Relaxed structures from a DFT study of a free-standing (011) film of 8 cation layers cut from polar orthorhombic (Pca21) HfO2; polar axis c, with 2 H2O taken up on each face per 37 Å² cell

They can include metastable forms, forms that only their symmetry keeps from distorting, and reference structures, such as a clean host or a free molecule. Many lattices were held, and may come from another functional. Learned potentials proposed many of the starting structures, and made any amorphous part.

A film (8 H, 16 Hf and 36 O atoms), relaxed in r2SCAN+rVV10:
60
Lattice="5.2247 0 0 0 7.1084 0 0 0 31.7" pbc="T T F"
H 0.79 3.503 7.041
H 4.683 6.938 7.012
H 0.085 4.867 7.527
O 0.095 3.848 7.608
O 5.199 6.438 7.649
H 3.104 4.522 8.842
O 1.439 1.721 9.392
O 4.115 1.654 9.367
Hf 0.205 0.078 9.558
O 3.592 4.5 9.669
Hf 0.201 3.311 9.827
O 1.006 5.228 9.805
Hf 2.86 1.634 11.038
O 4.018 6.837 11.038
O 1.402 0.099 11.335
Hf 2.449 5.355 11.346
O 4.438 2.892 11.535
O 1.705 3.335 11.469
O 3.783 5.08 12.92
O 1.19 5.351 13.045
Hf 5.043 6.993 13.017
O 3.316 1.082 13.085
Hf 0.162 3.531 13.237
O 0.742 1.561 13.59
O 4.094 3.306 14.758
Hf 2.494 1.71 14.895
O 1.509 3.568 14.858
Hf 2.811 5.176 14.856
O 4.528 6.441 14.912
O 1.889 6.876 15.333
O 3.797 1.52 16.501
O 1.2 1.785 16.655
Hf 5.078 3.378 16.722
O 3.358 4.64 16.743
Hf 0.161 7.076 16.697
O 0.768 5.115 17.081
O 4.033 6.824 18.236
Hf 2.762 1.613 18.403
O 1.39 0.01 18.476
Hf 2.432 5.269 18.504
O 4.479 2.846 18.569
O 1.826 3.317 18.86
O 3.772 5.114 20.07
Hf 5.052 6.924 20.127
O 3.32 0.989 20.276
O 1.179 5.321 20.266
Hf 0.09 3.486 20.446
O 0.73 1.523 20.697
O 3.846 3.191 21.74
Hf 2.701 5.105 21.918
Hf 2.39 1.695 22.011
O 1.376 3.543 22.081
O 4.549 6.324 22.103
O 1.907 6.853 22.475
H 0.148 6.466 22.621
O 2.86 2.022 23.992
O 3.052 4.547 24.034
H 2.987 3.512 24.135
H 3.923 4.802 24.357
H 2.51 1.462 24.688

A film (8 H, 16 Hf and 36 O atoms), relaxed in r2SCAN+rVV10:
60
Lattice="5.2247 0 0 0 7.1084 0 0 0 31.4" pbc="T T F"
H 1.173 3.671 7
H 5.034 7.108 6.981
H 0.364 4.992 7.442
O 0.397 3.965 7.486
O 0.233 6.547 7.634
H 3.415 5.024 8.545
O 1.629 1.784 9.323
O 4.349 1.72 9.422
O 3.818 4.771 9.378
Hf 0.474 0.108 9.588
Hf 0.385 3.435 9.689
O 1.261 5.293 9.717
Hf 3.034 1.722 10.966
O 4.371 6.888 11.135
Hf 2.761 5.264 11.216
O 1.814 0.07 11.251
O 1.794 3.37 11.306
O 4.391 3.482 11.327
O 1.165 5.28 12.921
O 3.647 1.564 12.959
O 3.763 5.275 13.062
Hf 0.025 7.027 13.1
O 0.979 1.689 13.246
Hf 0.125 3.51 13.153
Hf 2.6 1.672 14.722
O 4.2 3.436 14.82
O 1.617 3.519 14.802
Hf 2.66 5.265 14.785
O 1.564 6.974 14.834
O 4.181 7.023 14.85
O 0.963 1.694 16.593
O 3.566 1.695 16.595
O 3.568 5.228 16.617
Hf 5.131 3.451 16.681
O 0.937 5.228 16.662
Hf 5.16 7.024 16.675
Hf 2.497 1.682 18.331
O 1.441 3.441 18.399
O 4.042 3.46 18.411
Hf 2.46 5.229 18.353
O 1.464 7.024 18.371
O 4.062 7.028 18.404
O 0.791 1.667 20.144
O 0.802 5.232 20.107
O 3.443 1.693 20.205
O 3.448 5.258 20.208
Hf 5 3.445 20.252
Hf 4.985 7.002 20.26
Hf 2.228 1.661 21.878
O 1.213 3.452 21.866
Hf 2.237 5.219 21.884
O 1.206 6.989 21.877
O 3.808 3.477 22.048
O 3.801 7.044 22.058
H 4.274 3.481 22.892
H 4.273 7.046 22.899
O 2.503 1.668 23.841
O 2.535 5.205 23.844
H 2.396 2.438 24.406
H 2.417 5.965 24.419
